Calculated properties

| Compound | Symmetry | Theory | Remark | net spin moment [μB per atom] |
|---|---|---|---|---|
| Be2SiS2Br4 | Ibam | r²SCAN | - | 0.0 |
| (C3AsN3F8)3(C3AsN3IF7) | P1 | HSE06+D3 | - | 0.0 |
| Na3AuGa4Si8O24 | P2 | r²SCAN | - | 0.0 |
| PbY8Ta3O21 | P1 | r2SCANh | - | 0.0 |
| B82 Ni2In | - | r²SCAN | - | 0.0 |
| AgPt5F28 | P-1 | r²SCAN | the magnetic order is undecided | 0.2 |
| Sc4ZrN5 | P63/mmc | r²SCAN | - | 0.0 |
| Fe2PtGe | P4/mmm | r²SCAN | - | 1.4 |
| PbTi2O6 | C2/m | HSE06 | - | 0.0 |
| TiNb3O4 | I4/mmm | r²SCAN | - | 0.0 |
| Sn2Ta2O7 | P21/c | r²SCAN | - | 0.0 |
| Hf5N4Te4 | P2/m | GGA-PBEsol | - | 0.0 |